{"formula": "ZnCdSi2Ge2O10", "sg": "C2", "xc": "hybrid DFT (HSE06)", "remark": "doubtful: it includes the strain energy of another functional's geometry", "mixing energy relative to CdSiGeO5 and ZnSiGeO5 in the C2/c structure [meV/atom]": 25.99}